Q: What does rev-vdW-DF2//r²SCAN+rVV10 give for the reaction [C6H6N]* + Ru(tmm)(CO)3 → [C6H6N]Ru(tmm)(CO)2* + CO (Ru(tmm)(CO)3 = tricarbonyl(trimethylenemethane)ruthenium) at a full inhibitor layer of aniline (bound by aniline + OH* → C6H6N* + H2O; 2.3 per nm²), less one molecule per cell, on hydroxylated monoclinic ZrO₂ (1̄11) surface with a bridging OH density of 4.5 nm⁻² (1.33 nm² supercell) (remark: not checked against measurements; an unconfirmed saddle)?
A: The E_TS relative to the separated reactants is 1.20 eV and the activation barrier from the adsorbed state is 2.00 eV.

Task: estimate the PBEsol result for orthorhombic PtSi (Pnma) (remark: not checked against measurements; the lattice has imaginary phonons at 295 K in one or more functionals).
Answer: A_FS (sum of spin-up and spin-down) 17.8 Å⁻², ⟨v_F⟩ 7.72 ×10⁵ m/s and density of states at the Fermi level 0.228 states/(eV atom)

Task: estimate the HSE06 on r²SCAN geometries result for a Ga atom (neighbours O at 1.88, 1.90 and 1.90 Å; H at 1.53 Å; nearest metal Ga at 3.20 Å; 1.53 Å from the defect) at an O vacancy holding one H (charge -1; as H on metal; the missing O was bonded to 1 In, 1 Ga and 1 Zn; nearest metals In at 1.9 Å, Ga at 2.1 Å, Zn at 2.1 Å, Ga at 2.8 Å and Ga at 3.2 Å) in amorphous InGaZnO₄ (remark: such values missed their lab check; a learned potential made the glass; it may ionize in a larger cell; metals trap two of the electrons, and in HSE06 such forms are almost never as stable as charge +1).
Answer: ⁷¹Ga quadrupolar coupling constant C_Q -35.5 MHz and EFG asymmetry parameter η 0.23

Q: What does ωB97M-V/C-PCM//B3LYP-D4 give for the oxidative attack of CH3C(O)OOH on the Si–H bond of the SiGe model cluster Si(GeH₃)(SiH₃)₂-H in aqueous solution (oxidation in a single elementary step, 1 molar etchant, 3 more waters included explicitly) (remark: this method missed its lab check; the change with temperature is unreliable; B3LYP-D4 and ωB97M-V disagree, so the saddle may be misplaced; probably too high, as this functional overestimates saddles with a long O-O bond)?
A: The log10(k_Eyring/s⁻¹) per bond at 80 °C with 1 mol/L etchant is -11.8.

Task: estimate the rev-vdW-DF2 on r²SCAN+rVV10 geometries result for single Pt atom on freestanding pristine monolayer InSe (remark: not checked against measurements; a trap on the path costs more to leave).
Answer: through-sheet diffusion barrier from where the atom lands 0.65 eV

Task: estimate the r²SCAN + a Boltzmann size-effect model result for CaNi2P2 (I4/mmm) ((101) top surface, current in that plane and perpendicular to [010], single crystal with fully diffuse surfaces) (remark: not checked against measurements; its bulk resistivity comes from a calculation that missed its lab check).
Answer: 295 K resistivity of a square nanowire, 5 nm × 5 nm cross-section 27.7 uOhm cm, 295 K resistivity of a square nanowire, 10 nm × 10 nm cross-section 19.2 uOhm cm and 295 K resistivity of a square nanowire, 20 nm × 20 nm cross-section 14.8 uOhm cm

Q: What does HSE06 ΔSCF on r²SCAN+rVV10 geometries give for a Cl atom (bonded to Al; accepting an H bond from O; one of 2 alike) of intact adsorbed AlCl3 on a-HfO₂ (6.7 OH/nm²) (θ = 0.84 nm⁻²) (remark: not checked against measurements; one small patch, and a learned potential made the glass; a bond of the surface opens)?
A: The E_B(Cl 2p3/2) − E_B(Cl 2p3/2, Cl bonded to Al in AlCl₃ gas) is -2.28 eV.

Task: estimate the PBEsol result for a single Cu adatom on the W(110) surface alloy with 25 at.% Ti in the outermost layer (remark: the same calculation in r2SCAN+rVV10 missed its lab check on metal adatoms; the added element's arrangement is assumed).
Answer: adatom adsorption energy, E_ads = E(slab+atom) − E(slab) − E(atom) -3.950 eV

Q: What does ωB97M-V/SMD//B3LYP-D4 give for the aqueous cleavage of the Si-P bond of SiH2(OH)-PH2 (a cluster model of phosphorus-doped silicon) by HF (3 further explicit waters, etchant at 1 mol/L, an alternative to the lowest path found, associative path) (remark: this method missed its lab check)?
A: The maximum Gibbs energy rise from the reactants or any minimum to a later transition state at 25 °C is 59.8 kJ mol⁻¹.

Q: What does scalar-relativistic PBE0 give for an isolated neutral Be–Nb atom pair (state: lowest found, energy reference: free atoms) (remark: not checked against measurements)?
A: The interatomic potential at 0.1 Å is 11189.8 eV, the interatomic potential at 0.125 Å is 7713.2 eV, the interatomic potential at 0.15 Å is 5572.8 eV, the interatomic potential at 0.2 Å is 3245.4 eV, the interatomic potential at 0.25 Å is 2106.6 eV and the interatomic potential at 0.3 Å is 1445.0 eV.

Task: estimate the CCSD(T)//ωB97X-D3(BJ) result for the gas-phase dissociative electron attachment e⁻ + Ni(CNMe) → Ni + CNMe⁻ (as loosely held pieces) (CNMe: methyl isocyanide) (remark: not checked against measurements; some of this molecule's thresholds have a large triples correction).
Answer: thermochemical threshold at 0 K 2.16 eV

Task: estimate the PBE0-D3(BJ) on r²SCAN+rVV10 geometries result for the reaction Si-N + NH3 → Si-NH2 + H-N of one molecule with one Si-N bond in a-SiCN:H with 21 at.% H (modeled as Si₄₆N₃₂C₂₆H₂₈) (for cleavage of one typical 1.73 Å bond between the Si under attack (bound to 1 H, 2 N, 1 C) and the departing N (bound to 3 Si, at 123° and 126° to that bond)) (remark: barely checked against measurements; the glass is a bond-switching model; other bonds change too; this glass's gap and easiest reactions may be those of defects; probably about 0.2 eV too low, to judge by coupled cluster on molecules; includes the molecule's move from another atom, where it may react more easily; the attacked bond doesn't fully break).
Answer: barrier to reaction from the molecule's energetically most favourable state beside the bond 0.95 eV